{"formula": "tetragonal PdAu2", "sg": "#139", "case": "(001) surface, film thickness 17.8 Å", "xc": "DFT-r2SCAN", "near-Fermi-level density of states (DOS, window half-width ≈ 0.2 eV) [states/eV per atom]": 0.397}
{"formula": "monoclinic InAlTe3", "sg": "#8", "xc": "DFT (LDA)", "near-Fermi-level density of states (DOS, window half-width ≈ 0.2 eV) [states/eV per atom]": 0.298}
{"formula": "tetragonal Cs2AgF4", "sg": "#139", "xc": "DFT-r2SCAN", "near-Fermi-level density of states (DOS, window half-width ≈ 0.2 eV) [states/eV per atom]": 0.477}
{"formula": "MoPH", "sg": "P-6m2", "case": "(11-20) surface, 4.5 Å film", "xc": "DFT-PBE", "near-Fermi-level density of states (DOS, window half-width ≈ 0.2 eV) [states/eV per atom]": 0.397}
{"formula": "tetragonal In2SbBi", "sg": "#99", "xc": "rVV10", "near-Fermi-level density of states (DOS, window half-width ≈ 0.2 eV) [states/eV per atom]": 0.278, "average Fermi velocity [10⁵ m/s]": 6.499}
{"formula": "cubic Ti", "sg": "#225", "case": "(110) surface, film thickness 5.7 Å", "xc": "DFT-PBEsol", "near-Fermi-level density of states (DOS, window half-width ≈ 0.2 eV) [states/eV per atom]": 1.878}
{"formula": "L12 TiPd3", "case": "(111) surface, film thickness 8.9 Å", "xc": "DFT-PBE", "near-Fermi-level density of states (DOS, window half-width ≈ 0.2 eV) [states/eV per atom]": 0.449}
{"formula": "monoclinic NiCu", "sg": "#12", "xc": "DFT-r2SCAN", "near-Fermi-level density of states (DOS, window half-width ≈ 0.2 eV) [states/eV per atom]": 0.949, "average Fermi velocity [10⁵ m/s]": 2.749, "spin polarization near the Fermi level [%]": -62.01, "maximum spin magnetic moment on a single atom [μ_B]": 0.423}
{"formula": "W3Mo2", "sg": "C2/m", "case": "(110) surface, 12.6 Å film", "xc": "PBE+rVV10L", "near-Fermi-level density of states (DOS, window half-width ≈ 0.2 eV) [states/eV per atom]": 0.734}
{"formula": "hexagonal Au2AgSn", "sg": "#187", "case": "(11-20) surface, film thickness 4.2 Å", "xc": "PBE+D3(BJ)", "near-Fermi-level density of states (DOS, window half-width ≈ 0.2 eV) [states/eV per atom]": 0.446}
{"formula": "orthorhombic NiCu2", "sg": "#71", "case": "(100) surface, film thickness 6.2 Å", "xc": "WC", "near-Fermi-level density of states (DOS, window half-width ≈ 0.2 eV) [states/eV per atom]": 0.793}
{"formula": "monoclinic TiPdSi2", "sg": "#11", "case": "(010) surface, film thickness 7.0 Å", "xc": "DFT-PBEsol", "near-Fermi-level density of states (DOS, window half-width ≈ 0.2 eV) [states/eV per atom]": 0.594}
{"formula": "rhombohedral Au2In3Sn", "sg": "#166", "case": "(10-11) surface, film thickness 8.0 Å", "xc": "vdW-DF-C09", "remark": "doubtful", "near-Fermi-level density of states (DOS, window half-width ≈ 0.2 eV) [states/eV per atom]": 0.396}
{"formula": "TaGe2Sb", "sg": "R3m", "case": "(11-20) surface, 7.3 Å film", "xc": "DFT-PBE", "near-Fermi-level density of states (DOS, window half-width ≈ 0.2 eV) [states/eV per atom]": 0.426}
{"formula": "trigonal AgPd2AuSn2", "sg": "#164", "case": "(10-10) surface, film thickness 8.0 Å", "xc": "DFT (LDA)", "remark": "doubtful: the cells may differ in a second way, such as a distortion that only some of them made, so their differences needn't come from the stated change", "near-Fermi-level density of states (DOS, window half-width ≈ 0.2 eV) [states/eV per atom]": 0.294}
{"formula": "delafossite PdCoO2", "case": "(11-20) surface, film thickness 8.6 Å", "xc": "PBEsol+U", "near-Fermi-level density of states (DOS, window half-width ≈ 0.2 eV) [states/eV per atom]": 0.256}
{"formula": "orthorhombic ordered WGe0.5Si1.5", "sg": "#65", "case": "(010) surface, film thickness 4.0 Å", "xc": "DFT-PBE", "near-Fermi-level density of states (DOS, window half-width ≈ 0.2 eV) [states/eV per atom]": 1.048}
{"formula": "tetragonal RhCuAl4", "sg": "#97", "case": "(100) surface, film thickness 9.0 Å", "xc": "DFT-PBE", "near-Fermi-level density of states (DOS, window half-width ≈ 0.2 eV) [states/eV per atom]": 0.397}
{"formula": "orthorhombic Nb2TiC3", "sg": "#71", "case": "(010) surface, film thickness 4.4 Å", "xc": "DFT-PBE", "near-Fermi-level density of states (DOS, window half-width ≈ 0.2 eV) [states/eV per atom]": 0.432}
{"formula": "tetragonal YRu2Si2", "sg": "#139", "case": "(100) surface, film thickness 8.3 Å", "xc": "WC", "remark": "doubtful: the average over energy may be far from the value at the Fermi level itself, and can even change the other way", "near-Fermi-level density of states (DOS, window half-width ≈ 0.2 eV) [states/eV per atom]": 0.758}
{"formula": "C54 TiGe2", "sg": "Fddd", "xc": "vdW-DF2", "near-Fermi-level density of states (DOS, window half-width ≈ 0.2 eV) [states/eV per atom]": 0.360}
{"formula": "Zr2SiGe", "sg": "Pmn21", "xc": "DFT (LDA)", "near-Fermi-level density of states (DOS, window half-width ≈ 0.2 eV) [states/eV per atom]": 0.245}
{"formula": "1T-CrTe2", "case": "atomically thin sheet, 1-layer-thick film", "xc": "rev-vdW-DF2", "near-Fermi-level density of states (DOS, window half-width ≈ 0.2 eV) [states/eV per atom]": 0.631, "spin polarization near the Fermi level [%]": 68.49, "maximum spin magnetic moment on a single atom [μ_B]": 2.675}
{"formula": "tetragonal NbRh", "sg": "#123", "xc": "DFT-PBEsol", "near-Fermi-level density of states (DOS, window half-width ≈ 0.2 eV) [states/eV per atom]": 0.810, "average Fermi velocity [10⁵ m/s]": 6.131}
{"formula": "hexagonal AlNb2", "sg": "#194", "xc": "DFT-PBEsol", "near-Fermi-level density of states (DOS, window half-width ≈ 0.2 eV) [states/eV per atom]": 0.745}
{"formula": "tetragonal CuO", "sg": "#131", "case": "(101) surface, film thickness 10.3 Å", "xc": "DFT (LDA)", "near-Fermi-level density of states (DOS, window half-width ≈ 0.2 eV) [states/eV per atom]": 0.618}
{"formula": "orthorhombic CoAgSn2", "sg": "#31", "case": "(100) surface, film thickness 7.8 Å", "xc": "DFT-PBE", "near-Fermi-level density of states (DOS, window half-width ≈ 0.2 eV) [states/eV per atom]": 0.720}
{"formula": "Sn3CGe2", "sg": "P3m1", "xc": "DFT-r2SCAN", "remark": "doubtful", "near-Fermi-level density of states (DOS, window half-width ≈ 0.2 eV) [states/eV per atom]": 0.098}
{"formula": "orthorhombic Sr2CuO3", "sg": "#71", "case": "(100) surface, film thickness 5.3 Å", "xc": "DFT-PBE", "near-Fermi-level density of states (DOS, window half-width ≈ 0.2 eV) [states/eV per atom]": 0.453}
{"formula": "RuNiSi4", "sg": "P4/mmm", "case": "(101) surface, 12.8 Å film", "xc": "DFT-PBE", "near-Fermi-level density of states (DOS, window half-width ≈ 0.2 eV) [states/eV per atom]": 0.353}
{"formula": "rock-salt InP", "sg": "#225", "xc": "DFT-PBEsol", "near-Fermi-level density of states (DOS, window half-width ≈ 0.2 eV) [states/eV per atom]": 0.519, "average Fermi velocity [10⁵ m/s]": 7.531}
{"formula": "orthorhombic LaNiGa2", "sg": "#65", "case": "(100) surface, film thickness 8.5 Å", "xc": "DFT-r2SCAN", "near-Fermi-level density of states (DOS, window half-width ≈ 0.2 eV) [states/eV per atom]": 0.883}